Within DFT (r2SCAN), an aluminum atom occupying an iron lattice site (site 6 of 6) in Fe11Co (space group P-6m2, #187) (9.09% Al) (remark: doubtful: the cells may be in different spin or electronic states, so their differences needn't come from the stated change) is found to have a ⟨d⟩ from the doped site to its 12 NNs of 2.562 Å.
Within DFT (r2SCAN), a barium atom occupying a francium lattice site in Fr2LiAlF6 (space group P-3m1, #164) (1 in 6) (remark: doubtful: the result may have an error that comes from the set-up or the analysis) is found to have a ⟨d⟩ from the doped site to its 12 NNs of 3.050 Å.
Within DFT (r2SCAN), a mercury atom occupying an indium lattice site (next to 4 Hf, 4 In and 4 Mg) in MgHf2In3 (space group P4/mmm, #123) (3.7% Hg) is found to have a ⟨d⟩ from the doped site to its 12 NNs of 3.118 Å and a change in average atomic volume of -0.142 %.
Within DFT (r2SCAN), a lithium atom occupying an iron lattice site in L12 Fe3Pt (space group Pm-3m, #221) (1 in 24) is found to have a ⟨d⟩ from the doped site to its 12 NNs of 2.634 Å and a change in average atomic volume of -0.079 %.
A copper atom occupying a silver lattice site (next to 2 Ag, 4 Al and 6 Zn) in Ag3Zn4Al2 (space group C2/m, #12) (1 in 12) was studied in DFT (r2SCAN), where its ⟨d⟩ from the doped site to its 12 NNs equals 2.734 Å and its change in average atomic volume equals -1.215 %.
Within DFT (r2SCAN), Ti substituting for Ba in cubic BaSnO3 (space group Pm-3m) (1 in 7) (remark: doubtful: the result may have an error that comes from the set-up or the analysis) is found to have a ⟨d⟩ from the doped site to its 12 NNs of 2.787 Å.
Within DFT (r2SCAN), a magnesium atom occupying a potassium lattice site in KCdN3O6 (space group R3, #146) (1 in 4) is found to have a ⟨d⟩ from the doped site to its 12 NNs of 2.531 Å and a change in average atomic volume of -0.034 %.
An aluminum atom occupying a thallium lattice site in PdTl2Cl6 (space group Fm-3m, #225) (1 in 8) was studied in DFT-PBEsol (remark: doubtful: the result may have an error that comes from the set-up or the analysis), where its ⟨d⟩ from the doped site to its 12 NNs equals 3.454 Å.